Calculated properties

compound; system; functional; remark; result
CdTe (space group F-43m) doped with 2.3×10²⁰ cm⁻³ Li occupying 1.56% of the Cd sublattice; ordered doping with neutral centers, lattice parameters constrained to undoped r2SCAN+rVV10 values, excluding spin-orbit coupling; DFT-r2SCAN; not checked against measurements; "band velocity relative to the undoped band's (corrected for the array's band folding, at the Fermi surface) 0.97; spectral weight kept by the unfolded band (at the Fermi surface) 98 %; share of the band on Li (at the Fermi surface) 0.2 %; share of the band on the replaced atom before doping (at the Fermi surface) 0.3 %"
MgZnO2 (Pmc21) with Si on 12.5% of the Mg sites (2.6×10²¹ cm⁻³); ordered alloy, periodic array of neutral dopants, at the undoped r2SCAN lattice, no spin-orbit coupling; LAK on r2SCAN geometries; not checked against measurements; "band velocity relative to the undoped band's (corrected for the array's band folding, at the Fermi surface) 0.86; spectral weight kept by the unfolded band (at the Fermi surface) 86 %; share of the band on Si (at the Fermi surface) 1.4 %; share of the band on the replaced atom before doping (at the Fermi surface) 0.9 %"
ZnO (P63mc) at a doping level of 2.6×10²¹ cm⁻³ (6.25% substitution of Zn by Mn); neutral dopants arranged periodically, fixed undoped r2SCAN cell, without spin-orbit interaction; DFT-r2SCAN; not checked against measurements; "band velocity relative to the undoped band's (corrected for the array's band folding, conduction band, at the level that one electron per dopant would reach) 1; spectral weight kept by the unfolded band (conduction band, at the level that one electron per dopant would reach) 98 %; share of the band on Mn (conduction band, at the level that one electron per dopant would reach) 2.0 %; share of the band on the replaced atom before doping (conduction band, at the level that one electron per dopant would reach) 2.6 %"
Si3Ge (P-4m2) with Tl on 1.04% of the Si sites (3.8×10²⁰ cm⁻³); ordered alloy, periodic array of neutral dopants, site beside 2 Si and 2 Ge, at the undoped r2SCAN lattice, site symmetry mm2, no spin-orbit coupling; LAK on r2SCAN geometries; "not checked against measurements; another form is close in energy, and other methods may prefer it; its carriers are neither clearly free nor bound"; "band velocity relative to the undoped band's (corrected for the array's band folding, valence band, at the level that one hole per dopant would reach) 0.85; spectral weight kept by the unfolded band (valence band, at the level that one hole per dopant would reach) 56 %; share of the band on Tl (valence band, at the level that one hole per dopant would reach) 11 %; share of the band on the replaced atom before doping (valence band, at the level that one hole per dopant would reach) 0.7 %"
BP (F-43m) with Si on 1.56% of the B sites (6.7×10²⁰ cm⁻³); periodic array of neutral dopants, at the undoped r2SCAN lattice, no spin-orbit coupling; DFT-r2SCAN; not checked against measurements; "band velocity relative to the undoped band's (corrected for the array's band folding, at the Fermi surface) 0.99; spectral weight kept by the unfolded band (at the Fermi surface) 97 %; share of the band on Si (at the Fermi surface) 2.3 %; share of the band on the replaced atom before doping (at the Fermi surface) 0.6 %"
In-doped MgZnO₂ (Pmc2₁) with 3.12% of the Mg sites replaced by In (6.6×10²⁰ cm⁻³); neutral dopants arranged periodically in an ordered alloy, fixed undoped r2SCAN cell, without spin-orbit interaction; TASK on r2SCAN geometries; "not checked against measurements; the mass is rough, as the band is strongly mixed"; band velocity relative to the undoped band's (corrected for the array's band folding, at the Fermi surface) 0.89
cubic SrTiO₃ (Pm-3m) doped with Ta on 6.25% of the Ti sites (1.0×10²¹ cm⁻³); neutral dopants arranged periodically, fixed undoped r2SCAN cell, without spin-orbit interaction; TASK on r2SCAN geometries; "not checked against measurements; forms that distort the whole host were lower"; "band velocity relative to the undoped band's (corrected for the array's band folding, at the Fermi surface) 1.01; spectral weight kept by the unfolded band (at the Fermi surface) 99 %; share of the band on Ta (at the Fermi surface) 2.6 %; share of the band on the replaced atom before doping (at the Fermi surface) 6.1 %"
GaP (space group F-43m) doped with 7.7×10²⁰ cm⁻³ In occupying 3.12% of the Ga sublattice; neutral dopants arranged periodically, fixed undoped r2SCAN cell, without spin-orbit interaction; HSE06 on r2SCAN geometries; not checked against measurements; "band velocity relative to the undoped band's (corrected for the array's band folding, conduction band, at the level that one electron per dopant would reach) 1; spectral weight kept by the unfolded band (conduction band, at the level that one electron per dopant would reach) 98 %; share of the band on In (conduction band, at the level that one electron per dopant would reach) 1.7 %; share of the band on the replaced atom before doping (conduction band, at the level that one electron per dopant would reach) 1.9 %"
Ga:CdSe in the wurtzite (P6₃mc) phase at [Ga] = 1.1×10²¹ cm⁻³ (6.25% of the Cd sites); ordered doping with neutral centers, lattice parameters constrained to undoped r2SCAN+rVV10 values, excluding spin-orbit coupling; HSE06 on r2SCAN geometries; "not checked against measurements; the mass is rough, as the band is strongly mixed"; band velocity relative to the undoped band's (corrected for the array's band folding, at the Fermi surface) 1.02
InP (space group F-43m) doped with 6.1×10²⁰ cm⁻³ Ga occupying 3.12% of the In sublattice; ordered doping with neutral centers, lattice parameters constrained to undoped r2SCAN+rVV10 values, excluding spin-orbit coupling; HSE06 on r2SCAN geometries; not checked against measurements; "band velocity relative to the undoped band's (corrected for the array's band folding, conduction band, at the level that one electron per dopant would reach) 1; spectral weight kept by the unfolded band (conduction band, at the level that one electron per dopant would reach) 99 %; share of the band on Ga (conduction band, at the level that one electron per dopant would reach) 2.1 %; share of the band on the replaced atom before doping (conduction band, at the level that one electron per dopant would reach) 1.8 %"
GaAs (space group F-43m) doped with 6.9×10²⁰ cm⁻³ Y occupying 3.12% of the Ga sublattice; neutral dopants arranged periodically, fixed undoped r2SCAN cell, without spin-orbit interaction; DFT-r2SCAN; not checked against measurements; "band velocity relative to the undoped band's (corrected for the array's band folding, conduction band, at the level that one electron per dopant would reach) 0.96; spectral weight kept by the unfolded band (conduction band, at the level that one electron per dopant would reach) 90 %; share of the band on Y (conduction band, at the level that one electron per dopant would reach) 1.4 %; share of the band on the replaced atom before doping (conduction band, at the level that one electron per dopant would reach) 1.9 %"
GaSb (F-43m) at 6.25% Te occupancy of the Sb site (1.1×10²¹ Te atoms per cm³); ordered doping with neutral centers, lattice parameters constrained to undoped r2SCAN+rVV10 values, excluding spin-orbit coupling; HSE06 on r2SCAN geometries; not checked against measurements; "band velocity relative to the undoped band's (corrected for the array's band folding, at the Fermi surface) 0.98; spectral weight kept by the unfolded band (at the Fermi surface) 93 %; share of the band on Te (at the Fermi surface) 5.4 %; share of the band on the replaced atom before doping (at the Fermi surface) 3.3 %"
InAlP2 (P-4m2) with C on 1.56% of the P sites (3.4×10²⁰ cm⁻³); ordered alloy, periodic array of neutral dopants, at the undoped r2SCAN lattice, no spin-orbit coupling; LAK on r2SCAN geometries; not checked against measurements; "band velocity relative to the undoped band's (corrected for the array's band folding, at the Fermi surface) 0.98; spectral weight kept by the unfolded band (at the Fermi surface) 96 %; share of the band on C (at the Fermi surface) 2.0 %; share of the band on the replaced atom before doping (at the Fermi surface) 1.2 %"
crystalline InGaZnO₄ (R3m) at a substitutional Sc doping level of 1.4×10²¹/cm³ (Ga-site fraction 11.1%); layered Ga/Zn ordering, periodically repeated neutral impurities, r2SCAN lattice of the pure host crystal, spin-orbit coupling not included; LAK on r2SCAN geometries; not checked against measurements; "band velocity relative to the undoped band's (corrected for the array's band folding, conduction band, at the level that one electron per dopant would reach) 0.99; spectral weight kept by the unfolded band (conduction band, at the level that one electron per dopant would reach) 97 %; share of the band on Sc (conduction band, at the level that one electron per dopant would reach) 0.8 %; share of the band on the replaced atom before doping (conduction band, at the level that one electron per dopant would reach) 1.9 %"
GaN (P63mc) with Cl on 1.39% of the N sites (6.1×10²⁰ cm⁻³); periodic array of neutral dopants, at the undoped r2SCAN lattice, no spin-orbit coupling; DFT-r2SCAN; not checked against measurements; "band velocity relative to the undoped band's (corrected for the array's band folding, at the Fermi surface) 0.99; spectral weight kept by the unfolded band (at the Fermi surface) 93 %; share of the band on Cl (at the Fermi surface) 0.4 %; share of the band on the replaced atom before doping (at the Fermi surface) 0.9 %"